YAg2Au2In (Imm2, #44)
functional: SCAN
remark: doubtful: it includes the strain energy of another functional's geometry
mixing energy relative to YAg4In and YAu4In in the F-43m structure: -43.56 meV atom⁻¹

TiTaAl2 (C2/m, #12), Zn substituting for Al (Zn(Al)) (next to 4 Al, 5 Ta and 3 Ti), 1 in 18
functional: optB88-vdW
average DOS within approximately ±0.4 eV of the Fermi level: 0.598 states/eV per atom

PtAuMg6 (P-6m2, #187)
functional: PBE
average volume per atom: 18.7 Å^3/atom

HfPtSe4 (P-3m1, #164)
functional: rev-vdW-DF2
average DOS within approximately ±0.4 eV of the Fermi level: 0.143 states/eV per atom

niobium monoxide (Pm-3m, #221), neutral Nb vacancy (V(Nb)), 24-atom cell
functional: PBE
average DOS within approximately ±0.4 eV of the Fermi level: 0.374 states/eV per atom

Na5LiCl4Br2 (C2)
functional: LDA
mixing energy relative to Li3Cl2Br and Na3Cl2Br in the Immm structure: 8.863 meV atom⁻¹

2H-tungsten diselenide, neutral W vacancy (V(W)), 24-atom cell, Se-rich
functional: SevenNet-0 (machine-learned potential)
remark: doubtful: it includes the strain energy of another functional's geometry
E_f: 0.86 eV

ordered Ge2Sn0.5Si0.5N4 (Pm, #6)
functional: PET-OMAD-S (machine-learned potential)
average volume per atom: 12.7 Å^3/atom